DFT results

Task: estimate the DFT-HSE06 result for a neutral tin-on-bismuth antisite defect in InSnBi (P3m1) (27-site supercell).
Answer: average DOS within approximately ±0.4 eV of the Fermi level 0.478 states/eV per atom

Task: estimate the PBEsol+D3(BJ) result for Ga2Te5 (I4/m).
Answer: hole effective mass mh* harmonically averaged over directions 0.173 m₀

Q: What does DFT-PBEsol give for Ge₂Te₃(112̄0) surface (R3̄m) (film 4.1 angstroms in thickness)?
A: The work function Φ is 5.01 eV.

Q: What does DFT-r2SCAN give for a neutral vacancy on the germanium sublattice (site 5 of 5) in ordered Sn₀.₁Ge₀.₉ (Imm2) (30-site supercell)?
A: The average DOS within approximately ±0.4 eV of the Fermi level is 0.209 states/eV per atom.

Task: estimate the DFT-PBEsol result for CoAl₅(101̄0) surface (P3̄m1) (film 4.9 angstroms in thickness).
Answer: surface energy per unit area 1.23 J/m2

Task: estimate the DFT-PBEsol result for K₂HfH₆(101̄0) surface (P6̄2m) (film 10.9 angstroms in thickness).
Answer: electron affinity (EA) 0.66 eV

Q: What does DFT-r2SCAN give for Hg substituting for In in Mg3La3AuIn2 (P31m) (1 in 12)?
A: The average DOS within approximately ±0.4 eV of the Fermi level is 0.805 states/eV per atom.

Task: estimate the DFT-r2SCAN result for Hf₃C₂N(101̄0) surface (P3̄m1) (film 11.2 angstroms in thickness).
Answer: mean nearest-neighbour distance 2.177 angstrom, height difference between the highest and lowest nuclei in the film 9.945 angstrom and shortest nearest-neighbor distance 2.048 angstrom

Q: What does DFT-r2SCAN give for La₄CoBiSb (Amm2)?
A: The bulk modulus K is 47 GPa.

Task: estimate the DFT-HSE06 result for a tellurium dopant on an antimony site (site 1 of 2) in ordered In₀.₇₅Ga₀.₂₅Sb (C2) (site fraction 1/12).
Answer: average DOS within approximately ±0.4 eV of the Fermi level 0.356 states/eV per atom

Task: estimate the DFT-PBEsol result for the (110) surface of Zr2NbIn (P4/mmm) (9.9 Å film).
Answer: average DOS within approximately ±0.2 eV of the Fermi level 1.266 states/eV per atom

Q: What does DFT-PBEsol give for SrRh₂As₂(0 0 1) surface (P2₁/c) (film 16.7 angstroms in thickness)?
A: The surface energy per unit area is 1.04 J/m2.

Task: estimate the M06-2X result for InGaAlAs₃ (P3m1).
Answer: calculated width of the largest electronic gap close to EF 3.602 eV and calculated occupied-unoccupied gap 3.602 eV

Q: What does MACE-MPA-0 (machine-learned potential) give for CoPtSi (F4̄3m)?
A: The ΔEf is -0.52 eV atom⁻¹.

Q: What does DFT-PBEsol give for an antimony dopant on a tantalum site in TaSnS₄ (P2₁/m) (site fraction 1/4)?
A: The average DOS within approximately ±0.4 eV of the Fermi level is 0.262 states/eV per atom.

Q: What does DFT-PBEsol give for a (100) film of BaCoNiP2 (about 8 Å thick)?
A: The work function Φ is 3.71 eV.